First-principles data

Au$_2$HPS$_4$ (space group P1)
functional: DFT-PBEsol
atomic volume: 22 Å³ per atom

TiCoPtGa (space group I-4m2), at 8 GPa
functional: DFT-HSE06
calculated energy gap: 0.0 eV